Computed values

At the r²SCAN level, Ca3Sb5AsO18 (P321) shows a calculated band gap E<sub>g</sub> of 2.45 eV.
At the HSE06 level, SrPtS (Cmc21) shows a calculated band gap E<sub>g</sub> of 1.75 eV.
At the r2SCAN+rVV10 level, Ra2SrI6 (P-62m) shows a calculated band gap E<sub>g</sub> of 3.26 eV.
At the r2SCAN+rVV10 level, LiIn3P2S2 (P-4m2) shows a calculated band gap E<sub>g</sub> of 1.45 eV.
At the HSE06 level, Zn<sub>14</sub>As<sub>2</sub>S<sub>17</sub> (Cm) shows a calculated band gap E<sub>g</sub> of 2.38 eV.
At the HSE06 level, TlSbCl<sub>6</sub> (R-3) shows a calculated band gap E<sub>g</sub> of 3.15 eV.
According to PBEsol, BaPdH<sub>2</sub> (P4/mbm) has a calculated band gap E<sub>g</sub> of 0.00 eV.
According to DD-r2SCANH with spin-orbit coupling, NaCa2IO6 (P21/c) has a calculated band gap E<sub>g</sub> of 6.69 eV.
At the an optimally tuned hybrid with spin-orbit coupling level, Cs<sub>2</sub>Br<sub>3</sub>Cl<sub>3</sub> (Pmc2<sub>1</sub>) shows a calculated band gap E<sub>g</sub> of 5.20 eV.
According to HSE06, CaGeP<sub>2</sub>S<sub>6</sub> (R3) has a calculated band gap E<sub>g</sub> of 2.37 eV.
According to HSE06, GaN<sub>4</sub>O<sub>4</sub>F<sub>7</sub> (P1) has a calculated band gap E<sub>g</sub> of 4.89 eV.
According to HSE06, HgAu2SiTe4 (I-42m) has a calculated band gap E<sub>g</sub> of 0.00 eV.